Calculated properties

formula, symmetry, method, remark, highest optical phonon frequency at Γ [1/cm]
HgPbSTe, R3m, r2SCAN meta-GGA, doubtful: this method may have relaxed the cell to another structure than the given one; without LO-TO splitting, 182